Calculated properties

BEEF-vdW predicts that Ta₂Mo [No. 164] has a mean density of states in a window of roughly ±0.2 eV centred on EF of 1.040 states/eV per atom, a Hill-averaged shear modulus GH of 54.95 GPa, a modulus of elasticity (Hill average) of 151.9 GPa, an elastic stiffness coefficient c11 of 283.6 GPa, an elastic stiffness coefficient c12 of 173.4 GPa and an elastic stiffness coefficient c13 of 184.0 GPa. LDA predicts that VBrCl [No. 156] (remark: not the ground state) has a ΔHf of -1.38 eV atom⁻¹.